Calculated properties

According to transition-state theory on rev-vdW-DF2//r²SCAN+rVV10, the etch step (*Ge)2(*GeH)Ge(OH) + H2O(g) → (*Ge)(*GeH)Ge(OH)2 + *GeH (H2O breaking the Ge-Ge back bond) on Ge(100)(2×1) with two H atoms per dimer (one on each Ge) (simulation cell of 1.28 nm²) (remark: r2SCAN+rVV10 missed its lab check on barriers) has a log₁₀ of the barrier-crossing rate (s⁻¹ per free site) from the gas phase at 25 °C and 1 Torr of -16.6, a log₁₀ of the barrier-crossing rate (s⁻¹ per free site) from the gas phase at 250 °C and 1 Torr of -8.8, a log₁₀ of the barrier-crossing rate (s⁻¹ per free site) from the gas phase at 600 °C and 1 Torr of -4.6, a log10 of the rate constant in s⁻¹ for reaction from the adsorbed state at 25 °C of -13.9, a log10 of the rate constant in s⁻¹ for reaction from the adsorbed state at 250 °C of -3.3 and a log10 of the rate constant in s⁻¹ for reaction from the adsorbed state at 600 °C of 2.4.
At the transition-state theory on HSE06-D3(BJ)//r²SCAN+rVV10 with a CCSD(T) cluster correction level, the reaction N-SiH2Me* + NH3 → N-SiHMe(NH2)* + H2 (co-reactant's ligand exchange; following N-H* + SiH3Me → N-SiH2Me* + H2; the grafted Si is bonded to one NH of the surface) on β-Si3N4(0001) (NH2: 6.0/nm², NH: 6.0/nm²) (in-plane supercell area of 1.50 nm²) (remark: r2SCAN+rVV10 missed its lab check on barriers) shows a log10 of the barrier-crossing rate in s⁻¹ per vacant site from the gas phase at 100 °C and 1 Torr of -18.5, a log10 of the barrier-crossing rate in s⁻¹ per vacant site from the gas phase at 200 °C and 1 Torr of -14.3, a log10 of the barrier-crossing rate in s⁻¹ per vacant site from the gas phase at 300 °C and 1 Torr of -11.6, a log10 of the barrier-crossing rate in s⁻¹ per vacant site from the gas phase at 400 °C and 1 Torr of -9.6, a log10 of the rate constant (s⁻¹) for reaction from the adsorbed state at 100 °C of -11.5 and a log10 of the rate constant (s⁻¹) for reaction from the adsorbed state at 200 °C of -6.6.
At the transition-state theory on ωB97M-V//r²SCAN+rVV10 level, the etch step (*O)SiF3 + Cl(g) → *O• + SiClF3(g) (Cl• breaking the last Si-O back bond, from the Si side; once the site has reacted with 1 HF) on amorphous SiO2 with 4.1×10¹⁴ F atoms/cm² (four-coordinate silicon site, initial bond distances 1.56, 1.56 and 1.57 Å to fluorine and 1.60 Å to oxygen, 1.45 nm² cell) (remark: r2SCAN+rVV10 missed its lab check on barriers; one patch of a glass that a learned potential made; one site of one small amorphous model; semilocal DFT tends to lower or remove radicals' barriers; the products lie above the transition state; the surface is metastable, as it has a lower form; without the halogen atom's spin-orbit coupling) shows a log10 r (r in s⁻¹ per free site) from the gas phase at 1 Torr, 25 °C of -15.2, a log10 r (r in s⁻¹ per free site) from the gas phase at 1 Torr, 250 °C of -7.0 and a log10 r (r in s⁻¹ per free site) from the gas phase at 1 Torr, 600 °C of -2.6.
At the transition-state theory on HSE06-D3(BJ)//r²SCAN+rVV10 level, the etch step H2O2(g) → H2O (near the surface, with no covalent bond to it) + O (on the site's own Ge and its neighbour Si), with the surface's Ge-Si (the named bond) parted (the first reaction of H2O2 near the Ge-Si dimer bond of (*Si)2(*SiH)GeH) on H-terminated Si0.5Ge0.5(100)-(2×1) surface with one H per dimer atom (near the site: one Si atom starts bonded to H at 1.49, Ge at 2.38, Ge at 2.39, Ge at 2.44 Å, 1.22 nm² cell) (remark: r2SCAN+rVV10 missed its lab check on barriers; another bond may react more easily; one random arrangement of the alloy) shows a log10 r (r in s⁻¹ per free site) from the gas phase at 1 Torr, 25 °C of -12.1, a log10 r (r in s⁻¹ per free site) from the gas phase at 1 Torr, 250 °C of -5.9, a log10 r (r in s⁻¹ per free site) from the gas phase at 1 Torr, 600 °C of -2.3, a log10 of the rate constant (s⁻¹) from the adsorbed state at 25 °C of -5.4 and a log10 of the rate constant (s⁻¹) from the adsorbed state at 250 °C of 2.0.
At the transition-state theory on RPBE//r²SCAN+rVV10 level, the reaction GeH3SiH3(g) + H* → SiH3* + GeH4(g) (exchange with a surface group; the molecule's Si atom gives one of its own H atoms to the leaving group, and takes the surface's) at a surface Si atom on Si(111) with hydrogen termination (in-plane supercell area of 1.15 nm²) (remark: not checked against measurements) shows a log10 of the barrier-crossing rate in s⁻¹ per vacant site from the gas phase at 400 °C and 1 Torr of -13.2, a log10 of the barrier-crossing rate in s⁻¹ per vacant site from the gas phase at 600 °C and 1 Torr of -9.6, a log10 of the barrier-crossing rate in s⁻¹ per vacant site from the gas phase at 800 °C and 1 Torr of -7.3 and a log10 of the barrier-crossing rate in s⁻¹ per vacant site from the gas phase at 1000 °C and 1 Torr of -5.6.